{"formula": "monoclinic S5 Sn1 V1 Y1", "sg": "P2_1/m, no. 11", "xc": "PET-OMat, harmonic, on a structure that the potential relaxed and DFT didn't", "lowest Γ-point optical phonon frequency from a machine-learned potential (negative if imaginary) [cm^-1]": -52, "highest Γ-point phonon frequency without LO-TO splitting (machine-learning potential) [cm^-1]": 369, "lowest phonon frequency at cell-doubling wavevectors from a machine-learning potential (negative if imaginary) [cm^-1]": -54, "most negative phonon frequency (MLIP, 0 if no imaginary modes) [cm^-1]": -54, "highest phonon wavenumber calculated with a machine-learning force field [cm^-1]": 369}
{"formula": "Gd2RuO5", "sg": "C2/m", "xc": "PET-OMat, harmonic, on a structure that the potential relaxed and DFT didn't", "lowest Γ-point optical phonon frequency from a machine-learned potential (negative if imaginary) [cm^-1]": 99, "highest Γ-point phonon frequency without LO-TO splitting (machine-learning potential) [cm^-1]": 631, "lowest phonon frequency at cell-doubling wavevectors from a machine-learning potential (negative if imaginary) [cm^-1]": 46, "most negative phonon frequency (MLIP, 0 if no imaginary modes) [cm^-1]": 0, "highest phonon wavenumber calculated with a machine-learning force field [cm^-1]": 634, "average vibrational frequency calculated with a machine-learned force field [cm^-1]": 305}
{"formula": "Ba3La2Sb4", "sg": "P-1", "xc": "PET-MAD, harmonic, on a structure that the potential relaxed and DFT didn't", "lowest Γ-point optical phonon frequency from a machine-learned potential (negative if imaginary) [cm^-1]": 30, "highest Γ-point phonon frequency without LO-TO splitting (machine-learning potential) [cm^-1]": 135, "lowest phonon frequency at cell-doubling wavevectors from a machine-learning potential (negative if imaginary) [cm^-1]": 22, "most negative phonon frequency (MLIP, 0 if no imaginary modes) [cm^-1]": 0, "highest phonon wavenumber calculated with a machine-learning force field [cm^-1]": 147, "average vibrational frequency calculated with a machine-learned force field [cm^-1]": 86}
{"formula": "triclinic N2 O6 Ti1", "sg": "P1, no. 1", "xc": "PET-MAD, harmonic, on a structure that the potential relaxed and DFT didn't", "lowest Γ-point optical phonon frequency from a machine-learned potential (negative if imaginary) [cm^-1]": -29, "highest Γ-point phonon frequency without LO-TO splitting (machine-learning potential) [cm^-1]": 2420, "lowest phonon frequency at cell-doubling wavevectors from a machine-learning potential (negative if imaginary) [cm^-1]": -30, "most negative phonon frequency (MLIP, 0 if no imaginary modes) [cm^-1]": -30, "highest phonon wavenumber calculated with a machine-learning force field [cm^-1]": 2423}